Calculated properties

hexagonal Pt2Ge(10-11) on CaF2-type NiSi2(111) by r2SCAN+rVV10 → separation work 3.02 J/m2, minimum atom–atom distance between film and substrate 2.32 Å, work function of Pt2Ge minus that of NiSi2 0.460 eV
fcc Ni(100) on tetragonal Cu2ZnGeS4(001) by r2SCAN+rVV10 (remark: this method failed a lab check: work of separation) → separation work 2.22 J/m2
rhombohedral SnSb2Te4(0001) grown on orthorhombic Ca2SnO4(010) by r2SCAN+rVV10 with HSE06 band edges → VBO (SnSb2Te4 relative to Ca2SnO4) 2.34 eV, CBO (SnSb2Te4 relative to Ca2SnO4) -1.91 eV
Ir3Hf on top of HfSiO4 by r2SCAN meta-GGA (remark: a learned potential made the glass; this method failed a lab check: effective work function on HfO₂) → eWF 4.41 eV